Calculated properties

Within r2SCAN+rVV10, the band of the N-H stretch of NH bonded to two Si (the lower in wavenumber of 2 such; one mode per cell) at the reacting site after the step N-H* + Hf(OMe)4 → N-Hf(OMe)3* + MeOH on (0001) face of beta-Si3N4 carrying 6.0 NH2 sites and 6.0 NH sites per nm² (1.5 nm² supercell) (remark: such values missed their lab check in r2SCAN+rVV10; the product may have lower forms) is found to have a ν̃_harm of 3468 cm-1, a ν_anh (Morse estimate) of 3303 cm-1 and a harmonic vibrational frequency upon H-to-D isotopic substitution of 2535 cm-1. A pair made of boron incorporated on the silicon sublattice and a copper interstitial in α-quartz silica (charge +1, C1 symmetry, local vibrational mode: the 2nd highest of 3, mostly of atoms other than the defect's B, in a phonon gap) was studied in DFT-r2SCAN (remark: its lab check passed, but had no case like this), where its ν_harm equals 958 cm-1 and its harmonic local-mode frequency with boron-10 substituted for the defect's boron-11 atom equals 962 cm-1. The band of the Si-H stretch of SiH bonded to two Ge and Si (one mode per cell) at the reacting site after the step GeH4(g) → GeH3* + H* (at the two atoms of one dimer (bare Si and bare Si)) on clean Si0.25Ge0.75(001)-2×1 (2.5 nm² supercell) was studied in DFT-PBEsol (remark: the product may have lower forms), where its ν̃_harm equals 2083 cm-1. A pair made of bismuth on a lattice site and a nitrogen interstitial in silicon (charge +1, Cs symmetry, local vibrational mode: the highest of 3) was studied in HSE06 at r2SCAN's lattice, where its harmonic wavenumber for a supercell of 64 lattice sites with single-k-point sampling equals 971 cm-1. Within ωB97X-D3(BJ), gaseous SiHBr (name: bromosilylene) is found to have a harmonic vibrational wavenumber (mode 1 of 3, in increasing order) of 427 cm-1, a harmonic vibrational wavenumber (mode 2 of 3, in increasing order) of 803 cm-1 and a harmonic vibrational wavenumber (mode 3 of 3, in increasing order) of 2078 cm-1. A pair made of carbon incorporated on the oxygen sublattice and nitrogen incorporated on the oxygen sublattice in monoclinic gallium oxide (charge +3, at a 3-fold site of O, C1 symmetry, local vibrational mode: the 2nd highest of 2, mainly a stretch of O-C) was studied in RPBE at r2SCAN's lattice (remark: its lab check passed, but had no case like this; the structure may be metastable in r2SCAN), where its ν_harm equals 1041 cm-1. A hydrogen interstitial in wurtzite beryllium oxide (P63mc, no. 186) (charge +1, C3v symmetry, local vibrational mode: the only one, mainly a stretch of O-H) was studied in HSE06 at r2SCAN's lattice, where its ν_harm equals 3935 cm-1. The band of the bend of SiH bonded to two Cl and Si (the lower in wavenumber of 2 such; one mode per cell) at the reacting site after the step SiH2Cl2(g) → SiHCl2* + H* (at the two atoms of one dimer (bare Si and bare Si)) on clean Si0.5Ge0.5(001)-2×1 (2.5 nm² cell) was studied in r2SCAN+rVV10 (remark: the product may have lower forms), where its ν̃_harm equals 743 cm-1 and its harmonic vibrational frequency upon H-to-D isotopic substitution equals 579 cm-1.